DFT results

r²SCAN predicts that substitutional F at the O site in amorphous InGaZnO4 (charge -1, as a fluoride ion, with two electrons trapped near it, with F bonded to In at 2.26 Å, In at 2.27 Å, In at 2.43 Å) (remark: a learned potential made the glass; in a larger cell the conduction band may take its electrons) has a highest harmonic frequency from a partial Hessian of the defect atoms only of 313 cm^-1 and a q_Bader of that F of -0.81 e.